With r2SCAN+D3(BJ)-ATM, we obtain for Y2AuIn8 in P4/mmm a density of states within about 0.4 eV of the Fermi level of 0.382 states/eV per atom.
With DFT-LDA, we obtain for a Pd-on-Ta substitution in gamma′-Co3Ta (1 in every 8 substituted) a density of states within about 0.4 eV of the Fermi level of 1.351 states/eV per atom, a net spin moment of the cell of 0.015 μB and a largest spin moment on one atom of 0.001 μB.
Calculations on a (100) film of NiPdCaP2 (thickness ~8 Å, La replacing the outermost Ca atoms) with HSE yield a density of states within about 0.2 eV of the Fermi level of 0.234 states/eV per atom.
Calculations on a Zr-on-vanadium substitution in L12 Co3V (1 in every 8 substituted) with optB88-vdW (remark: doubtful: it includes the strain energy of another functional's geometry) yield a substitution energy of 0.2 eV.